First-principles data

* In on Al's site near the interface of Al2O3 on As-terminated In0.5Ga0.5As(001), depth 0.4 Å into a-Al₂O₃ above interface 1, the upper In₀.₅Ga₀.₅As(001) face with As termination, bonded to 4 O: r2SCAN meta-GGA (remark: one site in one model; shallow levels aren't counted; includes a wider rearrangement of the stack) stable charge state at the VBM of In₀.₅Ga₀.₅As 0.00 e, stable charge state at the CBM of In₀.₅Ga₀.₅As -2 e
* an In vacancy near the interface of pseudomorphic In0.5Ga0.5As on InP(001), 8.1 Å into the In0.5Ga0.5As from interface 1, at a site bonded to 4 As: HISS (remark: one site in one model; shallow levels aren't counted; the defect moves or rebonds away from this site) stable charge state at the VBM of In₀.₅Ga₀.₅As 3 e, stable charge state at the CBM of In₀.₅Ga₀.₅As -3 e